Calculated properties

| Crystal | Symmetry | Method | α at 589 nm (direct transitions only) [per μm] |
|---|---|---|---|
| C38H34N6 | P-1, #2 | r2SCAN+rVV10 shifted to the HSE06 gap | 14 |
| K4NiAs2 | R-3m, #166 | r2SCAN+rVV10 shifted to the HSE06 gap | 19 |
| Li3Sc3USe8 | R-3m, #166 | r2SCAN shifted to the HSE06 gap | 14 |
| BaPdPtO6 | P312, #149 | r2SCAN shifted to the HSE06 gap | 14 |
| C32H26N2O4 | P-1, #2 | r2SCAN+rVV10 shifted to the HSE06 gap | 10 |